| crystal | space group | lab value | functional | ΔE_f [eV per atom] |
|---|---|---|---|---|
| BaCa2Pb3S6 | C2/m | - | WC | -1.47 |
| LaPtAsO₆ | P312 | - | MACE-MPA-0 (machine-learned potential) | -1.87 |
| CaCN₂ (calcium cyanamide) | R3̄m | formation enthalpy = -84 kcal/mol (298 K) | PET-OMat-S (machine-learned potential) | -0.98 |
| CsCdP | P4/nmm | - | PBEsol | -0.36 |
| WVRh₆ | P6̄m2 | - | PBEsol | -0.36 |
| CsMgBeF₅ | P1 | - | PET-MAD-S 1.6 (machine-learned potential) | -3.47 |
| Sn₂Ge₃S₂Te₃ | Cm | - | r²SCAN | -0.17 |
| Ta₂MoPt | Fm3̄m | - | SevenNet-l3i5 (machine-learned potential) | -0.41 |
| NiAg₇ | Fm3̄m | - | MS-B86bl | 0.11 |
| Ca₃BPO₃ | P6₃/mmc | - | SCAN+rVV10 | -2.67 |
| CaPt2Sn | P4/mmm | - | HSE06 | -0.73 |
| In3Ga2AsBi4 | Imm2 | - | PET-MAD-S 1.6 (machine-learned potential) | -0.10 |
| Ta₃B₂ | P4/mbm | - | LDA | -0.71 |
| SrCaPI | R3m | - | PET-OMAD-S (machine-learned potential) | -1.50 |
| InPd₅As | P4/mmm | - | r²SCAN | -0.54 |
| YRuRhAs₂ | I4̄m2 | - | PET-MAD-S 1.6 (machine-learned potential) | -0.86 |
| ScLuTe₃ | Cmc2₁ | - | rVV10 | -1.18 |
| Sc₂Pd₂Zn | Immm | - | r²SCAN | -0.78 |
| PdCo₂Sn₄ | R3̄m | - | r²SCAN+rVV10 | -0.09 |
| Mn3Co5RuBi3 | Imm2 | - | MACE-MPA-0 (machine-learned potential) | 0.24 |
| ordered Hf₀.₅Ti₁.₅P | I4mm | - | r²SCAN+SOC | -1.17 |
| beta-zirconium monosilicide | Cmcm | ZrSi (phase not stated): formation enthalpy = -0.802 eV/atom (298 K) | RPA@r²SCAN | -0.92 |
| FeGa2 | Fddd | - | SOGGA | -0.22 |
| ordered GaP₀.₂Sb₀.₈ | Cm | - | PET-OMAD-S (machine-learned potential) | -0.15 |